First-principles data

SrAlON (No. 29), T/K = 300; r²SCAN; lattice component of thermal conductivity (κ$_{l}$): 3.6 W/(m K); isotopically pure κ$_{ph}$: 3.7 W/(m K); lattice thermal conductivity of a polycrystal with 100 nm grains: 2.8 W/(m K); lattice thermal diffusivity: 1.7 mm²/s; isochoric heat capacity Cv: 2.17 MJ/(m³ K); heat-capacity-weighted anharmonic phonon linewidth as a percentage of frequency: 2.9
potassium technetium chloride KTcCl$_{3}$ (No. 15); r2SCAN and r2SCAN+rVV10; ε$_{∞}$: 3.50; ε$_{ion}$: 5.22; optical index n: 1.87; refractive index anisotropy (Δn): 0.125; below-gap reflectance: 0.092; electronic polarizability volume: 13.3 Å³ per formula unit
ordered ZnTe$_{0.5}$S$_{0.5}$ (No. 115), T/K = 300; r²SCAN; 3rd-order/2nd-order force ratio in percent for thermal displacements with classical statistics: 21; percentage share of four-phonon interactions in the scattering of heat-conducting phonons: 18; wave-like tunneling share of κ$_{L}$ in percent: 1
ordered CaZr$_{0.5}$Ti$_{0.5}$SiO$_{5}$ (No. 2); r²SCAN; highest polar longitudinal optical phonon frequency: 1029 cm⁻¹
Na2Li2B2O5 (Cmcm), at 300 K; r²SCAN; median mean free path Λ of thermal energy carriers: 2.9 nm; median v$_{g}$ of heat-carrying phonons: 2.9 km/s; median phonon scattering time for heat-carrying modes: 0.88 ps
BaMg3TiN4 (Cm); r²SCAN (remark: signs depend on the cell's orientation); e$_{31}$ component of the piezoelectric stress tensor: -0.10 C m⁻²; e$_{32}$ component of the piezoelectric stress tensor: 0.18 C m⁻²; e$_{33}$ component of the piezoelectric stress tensor: -0.19 C m⁻²; e$_{35}$ component of the piezoelectric stress tensor: -0.07 C m⁻²
NASICON-type CuTi$_{2}$(PO$_{4}$)$_{3}$, Cu 2p core level, reference: copper, in space group 225; r²SCAN; core-electron binding energy (CEBE) measured from the VB top: 931.55 eV; core-level ΔE$_{b}$: -1.15 eV; ΔBE (initial-state contribution): -3.28 eV; screening correction to the initial-state core-level shift: 2.13 eV
melilite-type Sr$_{2}$MgGe$_{2}$O$_{7}$; r²SCAN; average on-site force constant of Sr: 100 N/m; average on-site force constant of Mg: 236 N/m; average on-site force constant of Ge: 609 N/m; average on-site force constant of O: 242 N/m
Cu$_{3}$TaTe$_{2}$Se$_{2}$ (No. 35); r2SCAN+rVV10 and r2SCAN; elastic constant C$_{11}$: 88.5 GPa; elastic constant C$_{12}$: 23.2 GPa; elastic constant C$_{13}$: 22.3 GPa; elastic constant C$_{22}$: 68.5 GPa; elastic constant C$_{23}$: 20.1 GPa; elastic constant C$_{33}$: 76.0 GPa
magnesium vanadium tungsten oxide Mg$_{2}$VWO$_{6}$ (No. 1); r2SCAN+U and HSE06; total (electronic + ionic) dielectric constant: 18
ordered Ga$_{0.25}$Al$_{0.75}$Sb (No. 215); r²SCAN; temperature coefficient of the band gap at room temperature: -0.29 meV/K; band gap ZPR: -45 meV; ΔE$_{g}$ at room temperature relative to the static-lattice gap: -108 meV; temperature-induced bandgap shift from 0 K to 300 K: -63 meV; directionally averaged high-frequency permittivity: 11.20
spinel disodium tungstate, T/K = 600; r²SCAN; 3rd-order/2nd-order force ratio in percent for thermal displacements with classical statistics: 22; percentage share of four-phonon interactions in the scattering of heat-conducting phonons: 20; wave-like tunneling share of κ$_{L}$ in percent: 28